1. CrLiAsCl (P3m1): TPSS (remark: doubtful: it includes the strain energy of another functional's geometry) formation energy -0.71 eV atom⁻¹
2. SnMoTe₄ (P-6m2): optB88-vdW formation energy -0.01 eV atom⁻¹
3. AlInTi₄C₂ (P-6m2): DFT (PBEsol) formation energy -0.76 eV atom⁻¹
4. CaZnO2 (I41/amd): DFT (PBE) (remark: doubtful: it includes the strain energy of another functional's geometry) formation energy -2.08 eV atom⁻¹
5. AuIrGe₂ (Pmn2₁): PET-OMat-S (machine-learned potential) formation energy -0.08 eV atom⁻¹
6. ScInO₃ (P6₃/mmc): RPBE (remark: doubtful: it includes the strain energy of another functional's geometry) formation energy -2.31 eV atom⁻¹
7. BiTiLa₂O₆ (P4/mmm): revPBE (remark: doubtful: it includes the strain energy of another functional's geometry) formation energy -2.19 eV atom⁻¹
8. Pb₄HfGe₅ (I-4): r2SCAN meta-GGA formation energy 0.28 eV atom⁻¹
9. Cs₃SbAsI₉ (P3m1): TPSS formation energy -0.98 eV atom⁻¹
10. Rb2Zr2O5 (P4/mmm): DFT (PBE) (remark: doubtful: it includes the strain energy of another functional's geometry) formation energy -2.69 eV atom⁻¹
11. PdGe₂ (Cmce): revTPSS (remark: doubtful: it includes the strain energy of another functional's geometry) formation energy -0.30 eV atom⁻¹
12. Al₂Ga₃BN₆ (Cm): SevenNet-0 (machine-learned potential) formation energy -0.79 eV atom⁻¹
13. Ni₂PtFe (P2/m): MACE-MPA-0 (machine-learned potential) formation energy -0.14 eV atom⁻¹
14. Mg4ZnO5 (I4/mmm): r2SCAN meta-GGA (remark: doubtful: it includes the strain energy of another functional's geometry) formation energy -2.74 eV atom⁻¹
15. TaScO₄ (I-4m2): r2SCAN+rVV10 (remark: doubtful: it includes the strain energy of another functional's geometry) formation energy -3.51 eV atom⁻¹
16. MoNb₂Si₆ (C222): MACE-MPA-0 (machine-learned potential) formation energy -0.54 eV atom⁻¹
17. RhNiLiF₆ (P4₂nm): PBE+U formation energy -2.35 eV atom⁻¹
18. Ti₄BNS₂ (P-3m1): DFT (PBEsol) formation energy -1.49 eV atom⁻¹
19. Hf₃Si₃N₈ (R3): DFT (PBE) (remark: doubtful: it includes the strain energy of another functional's geometry) formation energy -1.28 eV atom⁻¹
20. Zr₂CaBaO₆ (Pmm2): SevenNet-l3i5 (machine-learned potential) formation energy -3.17 eV atom⁻¹
21. Mg₄Pd (Ccce): PET-OMat-S (machine-learned potential) formation energy -0.19 eV atom⁻¹
22. VTiO₄ (I-4m2): r2SCAN meta-GGA (remark: doubtful: it includes the strain energy of another functional's geometry) formation energy -2.96 eV atom⁻¹
23. Al₂InAs₂Sb (P3m1): r2SCAN meta-GGA formation energy -0.38 eV atom⁻¹
24. Al₂PAs (F-43m): r2SCAN meta-GGA (remark: doubtful: it includes the strain energy of another functional's geometry) formation energy -0.68 eV atom⁻¹
25. double perovskite ScBa₂SbO₆: DFT (PBE) formation energy -2.65 eV atom⁻¹
26. CoPdB (Fmmm): PET-OMat-S (machine-learned potential) formation energy -0.01 eV atom⁻¹
27. Al₃PdNiNd (P6₃/mmc): DFT (PBEsol) formation energy -0.66 eV atom⁻¹
28. AlGa₅Sb₆ (Cm): DFT (PBEsol) formation energy -0.12 eV atom⁻¹
29. InGaO₃ (R3c): LAK (remark: doubtful: it includes the strain energy of another functional's geometry) formation energy -2.06 eV atom⁻¹
30. Ga₃In₄As₇ (R3m), R3m order with 43% unlike pairs: WC (remark: doubtful: it includes the strain energy of another functional's geometry) formation energy -0.24 eV atom⁻¹
31. Mg₄As₂Se (P-6m2): PET-OMat-S (machine-learned potential) formation energy -0.61 eV atom⁻¹
32. NiNbAs (Pnma): DFT (PBE) formation energy -0.53 eV atom⁻¹